Computed values

polar orthorhombic (Pca21) Hf0.5Zr0.5O2 with Gd on 3.12% of the cation sites and F on 1.56% of the anion sites, stress-free, one quasi-random Zr16Hf15GdO63F cell
functional: r2SCAN+rVV10
volumetric mass density: 8.179 g cm⁻³
effective polar-mode frequency: 306 1/cm

Ti(NMe2)4 adsorbed on bare Mo(110), adsorbed as the whole molecule, 0.89 per square nanometre
functional: vdW-DF2
remark: the same calculation in r2SCAN+rVV10 missed its lab check
adsorption energy (negative if bound): -1.64 eV

isolated Re atom on substrate-free 1H-TaS2 single layer with a through-thickness S divacancy, one S atom missing from each face at the same lateral site, at the top of the penetration barrier
functional: rev-vdW-DF2
perpendicular distance from the mid-plane of the sheet: 0.20 Å
Bader charge of Re: -0.62 e
Hirshfeld magnetic moment of Re: 0.37 μ_B
total magnetic moment: 0.31 μ_B
shortest rhenium–tantalum distance: 2.37 Å
distortion energy of the sheet: 1.03 eV

a-InGaZnO4 (cooling rate 270 K/ps), O atom (bonded to 3 Ga and 1 Zn at 1.91 to 2.12 Å), melt-quench model no. 8, without defects
functional: r2SCAN with semicore states
remark: such values missed their lab check; a learned potential made the glass
¹⁷O quadrupole coupling C_Q (eQV_zz/h): -3.24 MHz